Calculated properties

* MnAl$_{2}$Te$_{4}$ (Fmm2), -2.4% biaxial (001) strain at constant perpendicular cell length: DFT (PBE) (remark: doubtful) hole eff. mass (directional harmonic avg.) 0.333 m0
* Mg$_{3}$Hf$_{2}$O$_{7}$ (Cmc2$_{1}$), +4.5% biaxial (001) strain at constant perpendicular cell length: DFT (r2SCAN) hole eff. mass (directional harmonic avg.) 0.948 m0, E(ε) − E(0) 46.67 meV atom⁻¹, mean in-plane stress (negative in compression) 14.31 GPa